Computed values

At the MVS level, VNbO4 (No. 12) shows a highest spin moment of any atom of 1.731 μB.
At the DD-PBE0 level, IrPTe (No. 14) shows a calculated maximum gap around the Fermi energy of 0.886 eV and a calculated energy of the lowest unoccupied state relative to the highest occupied state of 0.886 eV.
At the vdW-DF-cx level, the (100) surface of CSi7 (C2/m) (7.5 Å film) (remark: doubtful: it includes the strain energy of another functional's geometry) shows a specific surface energy of 0.16 J/m2.
According to TPSS, Re substituting for V in CaV2O6 (C2/m) (16.7% Re) has a highest spin moment of any atom of 0.732 μB.